DFT results

Calculations on a free-standing 0.71 nm thick (111) film of Ag (space group Fm-3m) (3 atomic layers, with 6.9 N atoms/nm² adsorbed in an ordered layer on the top face, 300 K, current along [10-1]) with r2SCAN meta-GGA (remark: not checked against measurements; magnetic here, unlike the bulk, perhaps spuriously; the adsorbed layer is unstable against desorbing as molecules) yield a G_ball/W (ΔE_F = -0.2 eV) of 3.69 G₀/nm, a G_ball/W (ΔE_F = -0.1 eV) of 3.73 G₀/nm, a G_ball/W (ΔE_F = +0.1 eV) of 3.62 G₀/nm and a G_ball/W (ΔE_F = +0.2 eV) of 3.47 G₀/nm.
With RPBE on rescaled r²SCAN geometries, we obtain for a free-standing 5 nm thick (111) film of Au (space group Fm-3m) (21 atomic layers, 300 K, current along [10-1]) (remark: not checked against measurements) a G_ball/W (ΔE_F = -0.2 eV) of 55.2 G₀/nm, a G_ball/W (ΔE_F = -0.1 eV) of 55.6 G₀/nm, a G_ball/W (ΔE_F = +0.1 eV) of 57.0 G₀/nm and a G_ball/W (ΔE_F = +0.2 eV) of 57.6 G₀/nm.
Calculations on an unsupported (100) film with a thickness of 0.73 nm, made of Pt-Al compound PtAl (space group P2₁3, No. 198) (6-atomic-layer slab, both sides Al/Pt-terminated and cleaved 0.92 Å above the next Al/Pt plane, top side covered by an ordered N overlayer (4.2 atoms nm⁻²), at 300 K, current parallel to the more conductive in-plane <100> axis) with r2SCAN meta-GGA (remark: not checked against measurements; the adsorbed layer is unstable against desorbing as molecules) yield a width-normalized ballistic conductance of 3.49 G₀/nm, a ballistic conductance per unit area of 0.370 ×10¹⁵ S/m², a bulk-normalized ballistic conductance per area of 1.83, a conductivity ratio σ/σ_bulk assuming equal, constant relaxation times of 1.60 and a G_bal/G_bal,clean along the same crystal direction of 0.782.
Calculations on an unsupported (110) film with a thickness of 1.06 nm, made of purple plague (space group Fm3̄m, No. 225) (conduction along [11̄0] at 300 K, 5 atomic planes thick) with RPBE on rescaled r²SCAN geometries (remark: not checked against measurements) yield a G_ball/W (ΔE_F = -0.2 eV) of 10.1 G₀/nm, a G_ball/W (ΔE_F = -0.1 eV) of 9.97 G₀/nm, a G_ball/W (ΔE_F = +0.1 eV) of 8.47 G₀/nm and a G_ball/W (ΔE_F = +0.2 eV) of 8.06 G₀/nm.
With RPBE on rescaled r²SCAN geometries, we obtain for an unsupported (101) film with a thickness of 0.45 nm, made of Al-Hf compound Al₃Hf (space group I4/mmm, No. 139) (D0_22, 5-layer slab, both surfaces Al-terminated, cleavage plane 0.90 Å above the next Al plane, T = 300 K, transport along [11̄1̄]) (remark: not checked against measurements) a G_ball/W (ΔE_F = -0.2 eV) of 2.95 G₀/nm, a G_ball/W (ΔE_F = -0.1 eV) of 2.99 G₀/nm, a G_ball/W (ΔE_F = +0.1 eV) of 5.30 G₀/nm and a G_ball/W (ΔE_F = +0.2 eV) of 5.69 G₀/nm.
With RPBE on rescaled r²SCAN geometries, we obtain for a free-standing 0.66 nm thick (112) film of NbP (space group I41md) (6 atomic layers, unlike faces with the top one Nb-terminated, with 3.4 N atoms/nm² adsorbed in an ordered layer on the top face, 300 K, current along [1-10]) (remark: not checked against measurements; functionals differ widely on its moments; very sensitive to the Fermi level) a G_ball/W (ΔE_F = -0.2 eV) of 1.89 G₀/nm, a G_ball/W (ΔE_F = -0.1 eV) of 1.81 G₀/nm, a G_ball/W (ΔE_F = +0.1 eV) of 3.16 G₀/nm and a G_ball/W (ΔE_F = +0.2 eV) of 3.23 G₀/nm.
With PBEsol on rescaled r²SCAN geometries, we obtain for a free-standing 0.52 nm thick (0001) film of Pt2Al3 (space group P-3m1) (5 atomic layers, both faces Al-terminated and cut 0.97 Å above the next Pt layer, 300 K, current along [11-20]) (remark: not checked against measurements) a G_ball/W (ΔE_F = -0.2 eV) of 4.19 G₀/nm, a G_ball/W (ΔE_F = -0.1 eV) of 5.00 G₀/nm, a G_ball/W (ΔE_F = +0.1 eV) of 3.37 G₀/nm and a G_ball/W (ΔE_F = +0.2 eV) of 2.65 G₀/nm.
Calculations on a free-standing 2.43 nm thick (010) film of HfSi2 (space group Cmcm) (16 atomic layers, both faces Si-terminated and cut 2.10 Å above the next Hf layer, 300 K, current along [001]) with PBEsol on rescaled r²SCAN geometries (remark: not checked against measurements) yield a width-normalized ballistic conductance of 13.7 G₀/nm, a ballistic conductance per unit area of 0.441 ×10¹⁵ S/m², a bulk-normalized ballistic conductance per area of 1.05 and a conductivity ratio σ/σ_bulk assuming equal, constant relaxation times of 0.962.
With RPBE on rescaled r²SCAN geometries, we obtain for an unsupported (101) film with a thickness of 1.12 nm, made of dimolybdenum nitride (space group I4₁/amd, No. 141) (conduction along [010] at 300 K, slab of 18 atomic layers cleaved to leave Mo 0.94 Å above the underlying Mo/N plane on each face) (remark: not checked against measurements) a width-normalized ballistic conductance of 6.14 G₀/nm, a ballistic conductance per unit area of 0.420 ×10¹⁵ S/m², a bulk-normalized ballistic conductance per area of 0.455 and a conductivity ratio σ/σ_bulk assuming equal, constant relaxation times of 0.273.
Calculations on an unsupported (100) film with a thickness of 1.13 nm, made of hafnium nitride (space group Fm3̄m, No. 225) (conduction along [011] at 300 K, 5 atomic planes thick) with r2SCAN meta-GGA (remark: not checked against measurements) yield a width-normalized ballistic conductance of 13.8 G₀/nm, a ballistic conductance per unit area of 0.949 ×10¹⁵ S/m², a bulk-normalized ballistic conductance per area of 0.822 and a conductivity ratio σ/σ_bulk assuming equal, constant relaxation times of 0.691.
With r2SCAN meta-GGA, we obtain for an unsupported (101) film with a thickness of 1.88 nm, made of Os-Al compound Os₂Al₃ (space group I4/mmm, No. 139) (31 atomic planes, both surfaces truncated at the Al plane 0.59 Å above the next Al plane, current in the [11̄1̄] direction at 300 K) (remark: not checked against measurements; magnetic here, unlike the bulk, perhaps spuriously; functionals differ widely on its moments) a width-normalized ballistic conductance of 5.03 G₀/nm, a ballistic conductance per unit area of 0.207 ×10¹⁵ S/m², a bulk-normalized ballistic conductance per area of 0.691, a conductivity ratio σ/σ_bulk assuming equal, constant relaxation times of 0.491 and a ratio of majority-spin to total ballistic conductance of 50 %.
With r2SCAN meta-GGA, we obtain for a free-standing 3.03 nm thick (0001) film of TaN (space group P-6m2) (21 atomic layers, both faces Ta-terminated, 300 K, current along [11-20]) (remark: not checked against measurements; magnetic here, unlike the bulk, perhaps spuriously; functionals differ widely on its moments; another spin state competes) a G_ball/W (ΔE_F = -0.2 eV) of 10.9 G₀/nm, a G_ball/W (ΔE_F = -0.1 eV) of 8.97 G₀/nm, a G_ball/W (ΔE_F = +0.1 eV) of 6.38 G₀/nm and a G_ball/W (ΔE_F = +0.2 eV) of 5.99 G₀/nm.
Calculations on an unsupported (112̄0) film with a thickness of 0.64 nm, made of Al-Ir compound Al₃Ir (space group P6₃/mmc, No. 194) (conduction along [11̄00] at 300 K, 3 atomic planes thick) with PBEsol on rescaled r²SCAN geometries (remark: not checked against measurements) yield a width-normalized ballistic conductance of 4.72 G₀/nm, a ballistic conductance per unit area of 0.572 ×10¹⁵ S/m², a bulk-normalized ballistic conductance per area of 2.16 and a conductivity ratio σ/σ_bulk assuming equal, constant relaxation times of 1.70.
Calculations on an unsupported (110) film with a thickness of 1.13 nm, made of cobalt disilicide (space group Fm3̄m, No. 225) (6 atomic layers thick, top surface covered by an ordered nitrogen overlayer at 5 atoms nm⁻², T = 300 K, current ∥ [11̄0]) with RPBE on rescaled r²SCAN geometries (remark: not checked against measurements) yield a G_ball/W (ΔE_F = -0.2 eV) of 8.13 G₀/nm, a G_ball/W (ΔE_F = -0.1 eV) of 7.66 G₀/nm, a G_ball/W (ΔE_F = +0.1 eV) of 7.24 G₀/nm and a G_ball/W (ΔE_F = +0.2 eV) of 7.55 G₀/nm.
Calculations on an unsupported (112̄0) film with a thickness of 0.84 nm, made of Pd-Al compound Pd₂Al₃ (space group P3̄m1, No. 164) (conduction along [11̄00] at 300 K, 4 atomic planes thick) with PBEsol + non-self-consistent spin-orbit coupling on rescaled r²SCAN geometries (remark: not checked against measurements) yield a width-normalized ballistic conductance of 6.19 G₀/nm, a ballistic conductance per unit area of 0.569 ×10¹⁵ S/m², a bulk-normalized ballistic conductance per area of 1.01 and a conductivity ratio σ/σ_bulk assuming equal, constant relaxation times of 0.620.
Calculations on an unsupported (111) film with a thickness of 0.87 nm, made of titanium disilicide (space group Fddd, No. 70) (shortest axis a, longest axis c, slab of 14 atomic planes terminated by Si on both sides, cut 0.28 Å above the next Si plane, top face carrying an ordered F layer at 4.4 atoms nm⁻², at 300 K with current in the [11̄0] direction) with PBEsol on rescaled r²SCAN geometries (remark: not checked against measurements) yield a width-normalized ballistic conductance of 4.04 G₀/nm, a ballistic conductance per unit area of 0.362 ×10¹⁵ S/m², a bulk-normalized ballistic conductance per area of 0.580 and a conductivity ratio σ/σ_bulk assuming equal, constant relaxation times of 0.300.